DFT results

Ga₃InP₃Sb (space group Amm2) / GFN1-xTB (tight binding) / lowest optical-branch frequency at the BZ center (negative for an imaginary mode): 38.09 cm-1
V-Ru compound V₂Ru (space group P4/mmm) / SevenNet-l3i5 (machine-learned potential) / lowest optical-branch frequency at the BZ center (negative for an imaginary mode): -191.5 cm-1
Mo-In compound MoIn₄ (space group Im-3m) / HSE06 / lowest optical-branch frequency at the BZ center (negative for an imaginary mode): 34.57 cm-1
Na₂InGaSe₄ (sodium indium gallium selenide) (space group I-4), at a pressure of 1.5 GPa / r2SCAN / lowest optical-branch frequency at the BZ center (negative for an imaginary mode): 53.81 cm-1
CaAg₄P₂ (calcium silver phosphide) (space group Cmmm), biaxially strained by -1.6% in the (001) plane / r2SCAN / lowest optical-branch frequency at the BZ center (negative for an imaginary mode): 73.34 cm-1
gamma-CuTi-type TiAg, +2.4% strain along [110], no Poisson relaxation / PBEsol / lowest optical-branch frequency at the BZ center (negative for an imaginary mode): 91.15 cm-1
ScHfN (scandium hafnium nitride) (space group P3m1) / HSE06 / lowest optical-branch frequency at the BZ center (negative for an imaginary mode): 174.0 cm-1
HfRuIrAl (space group F-43m) / HSE06 / lowest optical-branch frequency at the BZ center (negative for an imaginary mode): 179.8 cm-1
AlB2-type tantalum diboride, biaxially strained by -1.2% in the (10-10) plane / PET-MAD-S 1.6 (machine-learned potential) / lowest optical-branch frequency at the BZ center (negative for an imaginary mode): 418.4 cm-1
Pt5NiSi3 (space group Amm2) / PET-OMat-S (machine-learned potential) / lowest optical-branch frequency at the BZ center (negative for an imaginary mode): 45.39 cm-1
Gd2S3-type scandium(III) oxide / PBEsol / lowest optical-branch frequency at the BZ center (negative for an imaginary mode): 94.79 cm-1 / one-third of the trace of the high-frequency dielectric tensor: 5.686 / mean long-wavelength refractive index: 2.385 [expt.: Sc2O3 (Ia-3): electronic permittivity 3.96 (square of refractive index), refractive index 1.88 (at 550 nm)]
Nb-Co compound Nb₂Co (space group I4/mcm) / r2SCAN / lowest optical-branch frequency at the BZ center (negative for an imaginary mode): 133.5 cm-1
Sr-Zn-Pd-Ga compound SrZnPd₂Ga (space group I-4m2) / PET-OMAD-S (machine-learned potential) / lowest optical-branch frequency at the BZ center (negative for an imaginary mode): 74.74 cm-1
cooperite (platinum monosulfide) / PET-MAD-S 1.6 (machine-learned potential) / lowest optical-branch frequency at the BZ center (negative for an imaginary mode): 106.1 cm-1
TaNb₃AsBi₃ (space group Pmm2), -2.4% [010] uniaxial strain / PBEsol / lowest optical-branch frequency at the BZ center (negative for an imaginary mode): 39.25 cm-1
Mg₂CdZnSe₄ (magnesium cadmium zinc selenide) (space group Amm2) / PET-OMAD-S (machine-learned potential) / lowest optical-branch frequency at the BZ center (negative for an imaginary mode): 33.02 cm-1
Ag3Cu (space group Pmm2) / HSE06 / lowest optical-branch frequency at the BZ center (negative for an imaginary mode): 65.28 cm-1
Zr-Ag-Al compound Zr₄AgAl₃ (space group Pmmm) / PET-OMAD-S (machine-learned potential) / lowest optical-branch frequency at the BZ center (negative for an imaginary mode): 85.38 cm-1
Zn₅OSe₄ (space group I-4m2) / MACE-MPA-0+D3(BJ) (machine-learned potential) / lowest optical-branch frequency at the BZ center (negative for an imaginary mode): 44.27 cm-1
hcp iron / vdW-DF-cx / lowest optical-branch frequency at the BZ center (negative for an imaginary mode): 249.0 cm-1
Hf2N2O (space group I4/mmm) / PBEsol / lowest optical-branch frequency at the BZ center (negative for an imaginary mode): 168.5 cm-1 / one-third of the trace of the high-frequency dielectric tensor: 5.488 / phonon thermal conductivity κ_ph in the plane normal to c at 300 K: 29.49 W/mK / mean long-wavelength refractive index: 2.343
AlBiO₃ (aluminum bismuth oxide) (space group C2/m), biaxially strained by +2% in the (001) plane / r2SCAN / lowest optical-branch frequency at the BZ center (negative for an imaginary mode): 68.48 cm-1
gamma-TiCu, +1.5% shear deformation between [100] and [001] / HSE06 / lowest optical-branch frequency at the BZ center (negative for an imaginary mode): 180.5 cm-1
Ba3Mg2As4 (space group C2/m) / PET-OMAD-S+D3(BJ) (machine-learned potential) / lowest optical-branch frequency at the BZ center (negative for an imaginary mode): 70.19 cm-1
tetradymite (Bi₂Te₂S), +3.6% shear deformation between [11-20] and [0001] / rev-vdW-DF2 / lowest optical-branch frequency at the BZ center (negative for an imaginary mode): 36.93 cm-1
Nb-Ru-Cu compound NbRuCu₄ (space group F-43m) / HSE06 / lowest optical-branch frequency at the BZ center (negative for an imaginary mode): 102.5 cm-1
VPtGe (vanadium platinum germanide) (space group P2₁/m) / r2SCAN / lowest optical-branch frequency at the BZ center (negative for an imaginary mode): 99.51 cm-1
LaIr₂B₂N (space group I4/mmm) / r2SCAN / lowest optical-branch frequency at the BZ center (negative for an imaginary mode): 102.9 cm-1
La-Ir-Pt compound LaIrPt (space group P-6m2) / PET-OMat-S (machine-learned potential) / lowest optical-branch frequency at the BZ center (negative for an imaginary mode): 72.17 cm-1
LiRu2Si (space group Fm-3m) / r2SCAN / lowest optical-branch frequency at the BZ center (negative for an imaginary mode): 185.6 cm-1
CdIn₂SiN₄ (space group I-42m), at a pressure of 15 GPa / LDA / lowest optical-branch frequency at the BZ center (negative for an imaginary mode): 116.0 cm-1
Ce3YO (space group Pm-3m), at 0.5 GPa / r2SCAN / lowest optical-branch frequency at the BZ center (negative for an imaginary mode): 96.50 cm-1